Relaxed structures from a DFT study of the reaction N-ZrCl2(NH2)* + NH3 → N-ZrCl(NH2)2* + HCl (co-reactant's ligand exchange; following N-H* + ZrCl4 → N-ZrCl3* + HCl and then N-ZrCl3* + NH3 → N-ZrCl2(NH2)* + HCl; the grafted Zr is bonded to one N and three NH2 of the surface) on β-Si3N4(0001) with 6.0 NH2 and 6.0 NH per nm²

They can include metastable forms, forms that only their symmetry keeps from distorting, and reference structures, such as a clean host or a free molecule. Many lattices were held, and may come from another functional. Learned potentials proposed many of the starting structures, and made any amorphous part.

A slab (1 Cl, 48 H, 71 N, 45 Si and 1 Zr atoms), relaxed in r2SCAN+rVV10 with the first 60 atoms held:
166
Lattice="13.1581 0 0 -6.5791 11.3953 0 0 0 25" pbc="T T F"
H 10.907 0.976 6
H 6.859 1.361 6
H 1.971 1.461 6
H 4.328 4.775 6
H 0.28 5.159 6
H 8.55 5.26 6
H -2.251 8.573 6
H 6.859 8.958 6
H 1.971 9.058 6
H 4.546 1.866 6.36
H -0.657 2.727 6.36
H 9.268 3.005 6.359
H -2.033 5.664 6.36
H 5.922 6.525 6.36
H 2.69 6.803 6.359
H 4.546 9.463 6.36
H -0.657 10.323 6.36
H -3.89 10.602 6.359
N 8.772 0 7.197
Si 10.487 0.212 7.197
Si 7.731 1.378 7.197
Si 1.52 2.207 7.197
N -0.203 2.392 7.197
N 4.609 2.426 7.197
N 8.752 2.779 7.197
N 2.193 3.798 7.197
Si 3.908 4.011 7.197
Si 1.152 5.177 7.197
Si 8.099 6.006 7.197
N -1.97 6.225 7.197
N 6.376 6.19 7.197
N 2.173 6.577 7.197
N -4.386 7.597 7.197
Si -2.672 7.809 7.197
Si 7.731 8.975 7.197
Si 1.52 9.804 7.197
N -0.203 9.989 7.197
N 4.609 10.023 7.197
N -4.406 10.375 7.197
N 4.386 0 8.649
N 10.985 1.02 8.649
N 1.97 1.372 8.649
N 6.782 1.406 8.649
Si 5.059 1.591 8.649
Si -1.152 2.42 8.649
Si 9.251 3.586 8.649
N -2.193 3.798 8.649
N 4.406 4.818 8.649
N 0.203 5.205 8.649
N 8.549 5.171 8.649
Si -1.52 5.39 8.649
Si 5.427 6.218 8.649
Si 2.672 7.384 8.649
N 4.386 7.597 8.649
N -2.173 8.617 8.649
N 1.97 8.969 8.649
N 6.782 9.003 8.649
Si 5.059 9.188 8.649
Si -1.152 10.017 8.649
Si -3.908 11.183 8.649
N 8.776 0.005 10.115
Si 10.496 0.204 10.101
Si 7.739 1.389 10.096
Si 1.508 2.208 10.107
N -0.218 2.402 10.1
N 4.615 2.414 10.096
N 8.762 2.793 10.099
N 2.19 3.8 10.128
Si 3.91 3.999 10.102
Si 1.155 5.188 10.104
Si 8.084 6.004 10.099
N -1.958 6.219 10.104
N 6.359 6.177 10.095
N 2.183 6.583 10.093
N 8.773 7.591 10.116
Si -2.669 7.804 10.094
Si 7.735 8.976 10.093
Si 1.509 9.809 10.087
N -0.216 9.991 10.1
N 4.616 10.011 10.092
N -4.404 10.382 10.096
N 11.003 1.012 11.55
N 6.787 1.402 11.547
N -2.202 8.637 11.539
N 2 8.977 11.52
N 6.777 8.951 11.526
Si 5.07 9.164 11.538
N 4.379 -0.001 11.63
N 1.962 1.385 11.569
Si 5.067 1.577 11.551
Si -1.159 2.424 11.566
Si 9.244 3.602 11.564
N 4.412 4.786 11.562
N 0.215 5.231 11.564
N 8.534 5.175 11.554
Si -1.502 5.412 11.579
Si 5.416 6.191 11.559
Si 2.67 7.393 11.551
N 4.385 7.58 11.65
Si -1.143 10.018 11.588
Si -3.918 11.192 11.556
N -2.195 3.819 11.675
N 8.732 2.725 12.945
N 6.414 6.191 12.947
Si 1.519 9.82 12.943
N 4.601 10.053 12.923
N -4.48 10.348 12.938
Si 10.495 0.223 13.005
Si 7.737 1.331 12.986
Si 1.527 2.222 13.026
N -0.166 2.437 12.96
N 4.572 2.437 12.951
Si 3.901 4.015 13.03
Si 1.152 5.174 13.024
Si 8.109 6.005 13.011
N -1.993 6.309 12.978
N 2.162 6.554 12.952
Si -2.71 7.858 12.978
Si 7.693 8.957 12.995
N -0.164 9.978 12.965
N 8.751 7.601 13.132
N 2.219 11.385 13.09
N 2.197 3.809 13.152
H 9.498 2.658 13.619
H -0.495 3.147 13.618
H -2.441 5.674 13.644
H 2.916 6.51 13.639
H 6.06 6.853 13.637
H 4.324 1.792 13.699
H 4.345 9.425 13.677
H -4.718 11.035 13.674
H -3.004 9.691 14.16
N 10.873 1.102 14.435
N 1.865 1.287 14.446
N 4.332 4.907 14.442
N 0.158 5.082 14.434
N 8.704 5.2 14.418
N -2.345 8.918 14.359
N 6.725 8.901 14.427
N 6.807 1.188 14.458
N 1.798 9.129 14.505
H 11.835 1.346 14.622
H 6.067 1.875 14.554
H 8.42 4.239 14.554
H 5.313 5.088 14.603
H -0.475 5.856 14.587
H 6.168 9.716 14.643
H 1.634 8.144 14.666
H 2.809 1.058 14.779
Zr -0.494 10.161 15.094
H 1.294 1.547 15.241
H -2.685 8.495 15.22
H 7.231 8.593 15.248
H 2.455 9.519 15.166
H 10.37 0.833 15.272
H 7.412 1.248 15.279
H 3.87 4.598 15.288
H 0.67 4.87 15.282
H 8.627 5.727 15.278
N 4.449 0.06 15.644
H 4.758 0.834 16.231
H -1.024 7.596 16.239
H -2.866 11.002 16.185
N -0.592 8.503 16.366
Cl 1.066 11.028 16.966
H -0.017 8.472 17.2
